At the HISS level, the (010) face of Ga2In3P4Sb [Cm] (6.2 Å film) shows a calculated bandgap energy of 1.3 eV.

According to vdW-DF2, Cu_Pb (next to 6 Te) in Pb2SSnTe2 [P3m1] (1 in 8) has a calculated largest energy gap near the Fermi level of 0.627 eV and a calculated electronic gap between occupied and empty levels of 0.000 eV.